DFT results

In3Ga5Sb8 in Pmm2, neutral Sb vacancy defect (VSb) (site 1 of 6), 32 atoms per supercell, pure elements as reference | PBEsol (remark: doubtful) | E_f 2.62 eV
In2Ga2STe3 in R3m, neutral Te-on-In antisite (next to 3 S and 3 Te), 32-atom cell, from the pure elements | LDA (remark: doubtful: it includes the strain energy of another functional's geometry) | E_f 0.82 eV
Ba2Pd4InSn3 in P-4m2, neutral In-on-Pd antisite defect (InPd) (site 3 of 3), 30 atoms per supercell, pure elements as reference | r2SCAN | E_f 0.61 eV
In6GaBi in P4/mmm, neutral Bi-on-Ga antisite defect (BiGa), 32 atoms per supercell, pure elements as reference | r2SCAN+D4 (remark: doubtful: it includes the strain energy of another functional's geometry) | E_f 0.13 eV
SrCu3O4 in P4/mmm, neutral Cu-on-Sr antisite defect (CuSr), 32 atoms per supercell, pure elements as reference | PBEsol (remark: doubtful) | E_f 6.04 eV
Ga6As5Sb in Pmm2, neutral Sb-on-As antisite defect (SbAs) (site 2 of 3), 24 atoms per supercell, pure elements as reference | HSE06 (remark: doubtful: it includes the strain energy of another functional's geometry) | E_f 0.70 eV
Mg2RhGa in P6_3/mmc, neutral Rh-on-Mg antisite defect (RhMg), 32 atoms per supercell, pure elements as reference | r2SCAN+SOC (remark: doubtful: it includes the strain energy of another functional's geometry) | E_f -0.48 eV
Nb2CuCS2 in P3m1, neutral Cu-on-Nb antisite defect (CuNb) (3-fold site), 24 atoms per supercell, pure elements as reference | MACE-MPA-0 (machine-learned potential) | E_f 2.99 eV
L12 YPd3, neutral Y vacancy defect (VY), in the palladium-rich limit, using a cell of 32 atoms | PBEsol (remark: doubtful) | E_f 2.35 eV
HfCrCo in Amm2, neutral Cr vacancy defect (VCr) (next to 2 Co, 4 Cr and 6 Hf), 36 atoms per supercell, pure elements as reference | r2SCAN | E_f 2.56 eV
PtPbAsO6 in P312, neutral Cu at an interstitial site (Cu_i), 27 atoms per supercell, pure elements as reference | PBEsol | E_f 0.10 eV
Sc4AgCu2Zn in R-3m, neutral Zn vacancy defect (VZn), 32 atoms per supercell, pure elements as reference | HSE06 (remark: doubtful: it includes the strain energy of another functional's geometry) | E_f 1.48 eV
Au5SiSb in P4/mmm, neutral native Sb interstitial (Sb_i), 28 atoms per supercell, pure elements as reference | LAK (remark: doubtful: it includes the strain energy of another functional's geometry) | E_f 4.05 eV
IrIn3 in Cmcm, neutral In vacancy defect (VIn) (3-fold site), in the indium-rich limit, using a cell of 24 atoms | HSE06 (remark: doubtful: it includes the strain energy of another functional's geometry) | E_f 1.70 eV
SrGe2As2, neutral Sr vacancy defect (VSr) in a sheet, 35 atoms per supercell, pure elements as reference | PBEsol | E_f 2.87 eV
eldfellite (NaFeS2O8), neutral H at an interstitial site (H_i), 36 atoms per supercell, pure elements as reference | r2SCAN+rVV10 (remark: not the ground state) | E_f -0.41 eV